{"compound": "dissociation of adsorbed SiH3CH3 into adsorbed CH3 and SiH3 on the Ni/Si-terminated NiSi(111) surface bearing 1.9 acetylacetonate (acac) per nm²", "system": "1.54 nm² cell, acac: acetylacetonate", "method": "optB88-vdW//rev-vdW-DF2", "remark": "the same calculation in rev-vdW-DF2 missed its lab check on clean surfaces' barriers; the clean surface was searched harder than the layer; only an estimate, as no saddle converged; the clean surface's cell may differ in width; it binds differently on the clean surface", "energy of the transition state less that on the clean surface, both relative to the gas [eV]": 0.11}
{"compound": "(101) surface of α-cristobalite SiO2 with 4.9 Q³ silanols per nm²", "system": "reaction O-Si(OH)(OEt)2* + H2O → O-Si(OH)2(OEt)* + EtOH (co-reactant's ligand exchange; following O-H* + Si(OEt)4 → O-Si(OEt)3* + EtOH and then O-Si(OEt)3* + H2O → O-Si(OH)(OEt)2* + EtOH; the grafted Si is bonded to one O of the surface), 1.63 nm² supercell", "method": "HSE06-D3(BJ)//r2SCAN+rVV10 with a ωB97M-V cluster correction", "remark": "not checked against measurements", "adsorption energy before reaction (negative if bound) [eV]": -0.75, "reaction energy (from the separated reactants to the separated products) [eV]": 0.31, "reaction energy (from the separated reactants to the adsorbed products, before desorption) [eV]": -0.66, "desorption energy of the gaseous product [eV]": 0.97}
{"compound": "amorphous Al2O3 on amorphous In3GaZn2O8", "system": "Al atom (bonded to 5 O at 1.80 to 2.01 Å; 3.2 Å from the defect's centre; 1.8 Å into the amorphous Al2O3 from the interface) at an O vacancy (charge +2; 2.1 Å into the amorphous Al2O3 from the interface) in a stack", "method": "r2SCAN ΔSCF on HSE06 geometries", "remark": "atoms' shifts narrowly missed their lab check; one small model of the interface; includes a wider rearrangement of the stack; atoms move off their sites; the frozen core made Al's shifts 12% off in test molecules", "core-level Al 2p binding-energy shift (relative to the same atom without the defect) [eV]": 1.08}
{"compound": "Mo", "space_group": "Im-3m", "system": "randomly placed Ga atoms on Mo sites, 12.0 per 100 lattice sites, atoms at rest, averaged over directions", "method": "LDA + Kubo-Greenwood on PBEsol geometries", "residual resistivity [μΩ cm]": 80.1, "residual resistivity per defect concentration [μΩ cm per % of sites]": 6.7}
{"compound": "protolytic elimination of HCl from Ti(CH3O)Cl3 + CH3OH to form Ti(CH3O)2Cl2 in the gas phase", "method": "PW6B95-D3(BJ)//ωB97X-D3(BJ)", "remark": "the same calculation in ωB97M-V missed its lab check on activation energies", "activation enthalpy at 298 K (from separated reactants, singlet path) [kJ/mol]": 20.0}
{"compound": "gaseous TeF4", "system": "name: tellurium tetrafluoride", "method": "G0W0@ωB97X-D3(BJ)//ωB97X-D3(BJ)", "remark": "not checked against measurements", "binding energy of occupied level 2 (counted from the highest, with levels of like energy grouped) [eV]": 14.8, "binding energy of occupied level 3 (counted from the highest, with levels of like energy grouped) [eV]": 15.2, "binding energy of occupied level 4 (counted from the highest, with levels of like energy grouped) [eV]": 16.3, "binding energy of occupied level 5 (counted from the highest, with levels of like energy grouped) [eV]": 16.9, "binding energy of occupied level 6 (counted from the highest, with levels of like energy grouped) [eV]": 17.7, "binding energy of occupied level 7 (counted from the highest, with levels of like energy grouped) [eV]": 18.3}
{"compound": "amorphous oxide with a metal composition of In:Ga:Zn = 1:4:1", "system": "O atom (bonded to 2 Ga and 2 Zn at 1.87 to 2.33 Å), quenched structure 3, no defects", "method": "r2SCAN with semicore states", "remark": "such values missed their lab check; a learned potential made the glass", "quadrupole coupling C_Q of ¹⁷O [MHz]": 4.77}
{"compound": "CH3NC(CH3)NCH adsorbed on Al-terminated NiAl(100)", "method": "optB88-vdW//rev-vdW-DF2", "remark": "the same calculation in rev-vdW-DF2 missed its lab check", "formation energy (against CH4(g), NH3(g) and H2(g)) [eV]": 2.66}
{"compound": "threefold-coordinated C atom with one dangling bond and three Si neighbours, near the interface between SiO2 and the polar (0001) and (000-1) faces of 4H-SiC (model no. 3)", "system": "0.8 Å into the 4H-SiC from interface 2, the C face, (000-1), of 4H-SiC against SiO2, total charge +1, reaction: C-H + H in a bond of the channel → bare C + H2", "method": "r2SCAN", "remark": "one path at one site in one model; the bonds that change differ from those named; more than one step, with one saddle converged; a lower spin state wasn't relaxed; the same calculation in HSE06 missed its lab check", "forward barrier [eV]": 2.21}
{"compound": "diffusion of the pair of substitutional Cl and a vacancy on N sites along the (10-12) twin boundary in WC-type TaN", "method": "RPBE", "remark": "not checked against measurements", "migration barrier (along [1-210]) [eV]": 3.03, "migration barrier (along [10-1-1]) [eV]": 4.66}
{"compound": "a-GaZnO (Ga:Zn = 1:1)", "system": "O atom (bonded to 2 Ga and 1 Zn; to 2 Ga and 2 Zn without the defect; 1.77 Å from the defect) at interstitial H (charge +1; as a hydroxyl; nearest metals Ga at 2.3 Å, Ga at 2.3 Å, Zn at 2.4 Å, Ga at 2.7 Å and Zn at 3.0 Å)", "method": "HSE06 on r2SCAN geometries", "remark": "such values missed their lab check; a learned potential made the glass; includes a lasting rearrangement of the glass", "quadrupole coupling C_Q of ¹⁷O [MHz]": 4.69}
{"compound": "hexagonal La2O3", "space_group": "P-3m1", "system": "Ti on La's site, charge 0, spin 1/2, about Cs symmetry, nucleus: La with 7 O at 2.34 to 2.73 Å, 3.42 Å from the atom with the most spin, mean of 2 alike", "method": "PBEsol on HSE06 geometries", "net spin on the atom (in its Voronoi cell) [electrons]": 0.008}
{"compound": "β-Si3N4", "system": "Al_Si, charge q = 0, spin moment 1 μB, n_def = 1×10²⁰ cm⁻³, orientationally averaged", "method": "r2SCAN + T-matrix and Boltzmann transport", "remark": "this method missed its lab check; leaves out scattering by the defect's spin or reorientation; this method makes the pure crystal's conductivity far too high; a defect's relative effect may be much too large; sensitive to a small gap between the defect's levels", "reduction of the lattice thermal conductivity at 300 K [%]": 39}
{"compound": "reaction Sc(Me-amd)Cp2* → Sc(CH3NC(CH3)NCH2)Cp2* + H* on Al/Sc-terminated Al3Sc(111) precovered with 2.0 (Cp) per nm²", "system": "2.03 nm² cell, Me-amd: N,N'-dimethylacetamidinate", "method": "RPBE//rev-vdW-DF2", "remark": "any barrier to entering the layer is left out", "energy of the transition state relative to the gas-phase reactant [eV]": 1.84}
{"compound": "reaction Ni(iPr-dad)2(g) + 25 O3(g) → Ni(s) + 12 CO2(g) + 4 HCN(g) + 13 H2(g) + 25 O2(g) + H2O(g)", "system": "iPr-dad: 1,4-diisopropyl-1,4-diazabutadiene", "method": "ωB97M-V with measured sublimation enthalpies", "remark": "this method missed its lab check", "reaction enthalpy at 298 K [eV]": -91.78}
{"compound": "slab model of the monoclinic HfO2 (-101) surface (P21/c, free-standing, 8 cation layers)", "system": "3 NH3 adsorbed on each surface per 35 Å² cell", "method": "r2SCAN+rVV10", "remark": "the same calculation in HSE06 missed its lab check; some molecules are loosely bound and turn easily; sensitive to the arrangement of H; the k-mesh can miss a band edge", "ionisation energy (from the bulk band edge, mean of both faces) [eV]": 4.71}